DFT results

We ran r2SCAN on wurtzite-type Ga0.75Sc0.25N with lutetium substituted on 8.33% of the cation sites (fully relaxed, single Ga32Sc12Lu4N48 SQS, single domain) (remark: not checked against measurements) and found that its stiffness tensor element c11 is 277 GPa, its stiffness tensor element c12 is 138 GPa, its stiffness tensor element c13 is 119 GPa, its stiffness tensor element c33 is 228 GPa and its stiffness tensor element c44 is 77 GPa.
We ran r2SCAN on wurtzite-type GaN with yttrium substituted on 50% of the cation sites (fully relaxed, single Ga24Y24N48 SQS, single domain) (remark: not checked against measurements) and found that its stiffness tensor element c11 is 175 GPa, its stiffness tensor element c12 is 114 GPa, its stiffness tensor element c13 is 113 GPa, its stiffness tensor element c33 is 162 GPa and its stiffness tensor element c44 is 65 GPa.
When HfO2 (polar orthorhombic Pca2₁) doped with Mg on 6.25% of the cation sublattice and charge-balanced by vacancies on 3.12% of O sites ((001) layer strained biaxially by +2%, random alloy modelled by a single Hf30Mg2O62 SQS, no domain walls, long axis as 1 and polarization direction as 3, fluorite taken as the nonpolar reference) is calculated with PBEsol (remark: not checked against measurements), the stiffness tensor element c11 is 269 GPa, the stiffness tensor element c22 is 344 GPa, the stiffness tensor element c33 is 352 GPa, the stiffness tensor element c23 is 109 GPa, the stiffness tensor element c13 is 82 GPa and the stiffness tensor element c12 is 84 GPa.
When polar orthorhombic Hf0.5Zr0.5O2 with Sn substituting for 6.25% of the cations (cell and ions relaxed to zero stress, single Hf15Zr15Sn2O64 SQS cell, single-domain state, 1 along the long axis, 3 along P measured from the fluorite phase) is calculated with HSE06 (remark: not checked against measurements), the stiffness tensor element c11 is 297 GPa, the stiffness tensor element c22 is 400 GPa, the stiffness tensor element c33 is 388 GPa, the stiffness tensor element c23 is 120 GPa, the stiffness tensor element c13 is 69 GPa and the stiffness tensor element c12 is 111 GPa.